With r²SCAN-D4//ωB97X-D3(BJ), we obtain for SnF₃⁺ formation from gas-phase SnF₄ (e⁻ + SnF₄ → SnF₃⁺ + F + 2e⁻) (remark: not checked against measurements) a thermodynamic threshold (T = 0 K) of 14.67 eV.